Si(001)-(2×1):H surface, band of the Si-B stretch of BH2 bonded to two Si (mixed with the wag of BH2 bonded to two Si; motion of the slab's own bonds; the higher in wavenumber of 2 such; one mode per cell) at the reacting site after the step BH3(g) + H* → BH2* + H2(g) (at a surface Si atom), 2.4 nm² surface cell | r2SCAN+rVV10 (remark: not checked against measurements; this method's intensities are noisy on Si and Ge, and weak ones by twofold or more; the product may have lower forms) | infrared intensity (per cell, field normal to the surface) 0.4 km/mol